Computed values

1. Li$_{3}$NbO$_{4}$ [I4/mmm]: PBEsol (remark: without LO-TO splitting) maximum zone-center phonon frequency (no LO-TO splitting) 684 cm⁻¹
2. BP$_{2}$Sb [P3m1]: PBEsol (remark: without LO-TO splitting) maximum zone-center phonon frequency (no LO-TO splitting) 690 cm⁻¹
3. Al$_{2}$GaN$_{3}$ [P4/nmm], ε$_{biax}$ = -2.4% in the (110) plane: PBEsol (remark: without LO-TO splitting) maximum zone-center phonon frequency (no LO-TO splitting) 844 cm⁻¹
4. AsGaIn$_{2}$Sb$_{2}$ [Imm2]: PET-MAD-S 1.6 (machine-learned potential) (remark: without LO-TO splitting) maximum zone-center phonon frequency (no LO-TO splitting) 224 cm⁻¹
5. CrFe$_{2}$Pd$_{2}$ [I4/mmm]: r²SCAN (remark: doubtful; without LO-TO splitting) maximum zone-center phonon frequency (no LO-TO splitting) 252 cm⁻¹
6. CdCo$_{2}$P$_{2}$ [I4/mmm]: HSE06 (remark: without LO-TO splitting) maximum zone-center phonon frequency (no LO-TO splitting) 519 cm⁻¹
7. S$_{7}$SeSn$_{2}$Ta$_{2}$ [P3m1]: HSE06+D3(BJ) (remark: without LO-TO splitting) maximum zone-center phonon frequency (no LO-TO splitting) 406 cm⁻¹
8. HfLuNbO$_{6}$ [P$\bar{3}$1c]: SevenNet-0 (machine-learned potential) (remark: without LO-TO splitting) maximum zone-center phonon frequency (no LO-TO splitting) 689 cm⁻¹
9. HfS$_{2}$Se$_{4}$Zr$_{2}$ [P3m1]: MACE-MPA-0+D3(BJ) (machine-learned potential) (remark: without LO-TO splitting) maximum zone-center phonon frequency (no LO-TO splitting) 308 cm⁻¹
10. 2H-Se$_{2}$Ta [P6$_{3}$/mmc], +1.6% strain along the [1$\bar{1}$00] axis, no transverse cell relaxation: r2SCAN+D3(BJ) (remark: without LO-TO splitting) maximum zone-center phonon frequency (no LO-TO splitting) 262 cm⁻¹
11. Pt2Al3 [I4/mmm], on the lattice of Co2Al3: HSE06 (remark: without LO-TO splitting) maximum zone-center phonon frequency (no LO-TO splitting) 448 cm⁻¹
12. CdHgSe$_{3}$Zn [Cc], +2% [010] uniaxial strain: PET-OMat-S (machine-learned potential) (remark: without LO-TO splitting) maximum zone-center phonon frequency (no LO-TO splitting) 190 cm⁻¹